Simulation summary

- tausonite (TiSrO3), substitutional lanthanum on the strontium site, 1-in-8 replacement: MACE-MPA-0 (machine-learned potential) (remark: doubtful: the cell's symmetry or starting geometry may have kept it from a lower structure) substitution energy -1.46 eV
- rutile VO2 (P42/mnm), substitutional bismuth on the vanadium site, 1-in-8 replacement: DFT-r2SCAN (remark: doubtful: two programs disagree under PBEsol) substitution energy 5.42 eV
- CrNaSe2 (R-3m), substitutional magnesium on the sodium site, 1-in-7 replacement: DFT-r2SCAN substitution energy 0.68 eV
- ZnCdS2 (P-4m2), substitutional gallium on the cadmium site, 1-in-8 replacement: PET-OMAD-S (machine-learned potential) substitution energy 0.37 eV
- AlSe (P-6m2), P substituting for Se (site 2 of 2), 1 in 16: rev-vdW-DF2 substitution energy 1.52 eV
- Ca4SiGe (P4/mmm), substitutional bismuth on the germanium site, 1-in-4 replacement: DFT-PBEsol substitution energy -0.58 eV
- AlIn2N3 (P3m1), substitutional tin on the aluminum site (site 2 of 2), 1-in-6 replacement: DFT-PBEsol substitution energy 2.84 eV
- Sc5InN6 (Cmmm), Ti substituting for Sc (site 1 of 3), 1 in 10: DFT-PBE substitution energy 0.58 eV
- Hg3Li (P63/mmc), substitutional copper on the lithium site, biaxial ε∥ = +1.2% on (0001), doping level 1/6: AM05 (remark: doubtful: it includes the strain energy of another functional's geometry) substitution energy 1.54 eV
- NaLiNb2O6 (R3), Mg substituting for Li, 1 in 4: DFT-PBE (remark: doubtful: it includes the strain energy of another functional's geometry) substitution energy -0.11 eV
- Ge5Si (P21), substitutional manganese on the silicon site, 1-in-4 replacement: DFT-PBE (remark: doubtful: it includes the strain energy of another functional's geometry) substitution energy 1.49 eV
- MnK6O4 (P63mc), substitutional indium on the manganese site, 1-in-4 replacement: RPBE (remark: doubtful: it includes the strain energy of another functional's geometry) substitution energy 0.54 eV
- InAl2Sb3 (P1), Sn substituting for Al (site 2 of 4), 1 in 8: DFT-PBE (remark: doubtful) substitution energy 0.78 eV
- zinc-blende BP, substitutional sulfur on the phosphorus site, 1-in-27 replacement: DFT-r2SCAN (remark: doubtful) substitution energy 1.86 eV
- MoVN2 (P63/mmc), substitutional nickel on the vanadium site, 1-in-8 replacement: DFT-PBE substitution energy 4.38 eV
- calcite-type SrCO3, substitutional cadmium on the strontium site, 1-in-8 replacement: DFT (LDA) (remark: doubtful: it includes the strain energy of another functional's geometry) substitution energy 4.93 eV